Simulation summary

Hafnium-site chromium in monoclinic HfO2 (charge +1, spin 1/2, about C1 symmetry, nucleus: O with 1 Cr at 1.64 Å and 2 Hf at 2.40 to 2.52 Å, 1.64 Å from the atom with the most spin) was studied in r2SCAN on HSE06 geometries (remark: in a test radical the isotropic part was over 25% off the all-electron value), where its ¹⁷O Fermi contact term equals 16.4 MHz and its anisotropic ¹⁷O hyperfine coupling constant b (A∥ = a + 2b) equals -6.24 MHz. Within hybrid DFT (HSE06), oxygen-site fluorine adjacent to the hydrogen interstitial in alpha-quartz SiO2 (charge -1, spin 1/2, about C1 symmetry, nucleus: O with 2 Si at 1.61 to 1.65 Å, 1.65 Å from the atom with the most spin) (remark: this charge is never the stable one) is found to have a ¹⁷O Fermi contact term of -14.6 MHz, an anisotropic ¹⁷O hyperfine coupling constant b (A∥ = a + 2b) of -2.41 MHz, a ¹⁷O nuclear quadrupole coupling e²Qq/h of -5.87 MHz, an EFG asymmetry (Vxx − Vyy)/Vzz of 0.14, a net unpaired spin inside the atomic Voronoi polyhedron of 0.015 electrons and a local s-channel spin population (PAW-sphere projection) of 0.002 electrons. Aluminum-site carbon adjacent to oxygen-site nitrogen in sapphire (Al2O3) (charge +1, spin 1/2, about C1 symmetry, nucleus: O with 4 Al at 1.84 to 2.03 Å, 2.79 Å from the atom with the most spin) was studied in DD-PBE0 on HSE06 geometries (remark: this charge is never the stable one), where its ¹⁷O Fermi contact term equals -4.13 MHz, its anisotropic ¹⁷O hyperfine coupling constant b (A∥ = a + 2b) equals -3.77 MHz, its ¹⁷O nuclear quadrupole coupling e²Qq/h equals 2.60 MHz and its net unpaired spin inside the atomic Voronoi polyhedron equals 0.020 electrons.